HSE06 hybrid DFT run on monoclinic hafnium oxide (P2_1/c), Ag_i, spin state with total moment 0 μB for defect charge +1 and 1 μB for defect charge 0 (remark: one charge is never the lowest (negative U); from an extrapolated curve; such values missed their lab check) finished: structural relaxation energy of the q = 0 state from the atomic positions of the q = +1 state = 0.91 eV, Huang–Rhys factor for lattice relaxation after the charge-state change +1 → 0, evaluated in charge state 0 = 25